Q: What does optB88-vdW on rev-vdW-DF2 geometries give for an ordered monolayer of the alcohol C4H10O (R-OH → RO* + ½ H2, R = butyl) on (111) face of bare copper (4.55 molecules per square nanometre, with 1 in the computational cell) (remark: not checked against measurements)?
A: The reaction energy per molecule relative to the uncoated surface and gas-phase molecules (negative = favorable) is -0.67 eV.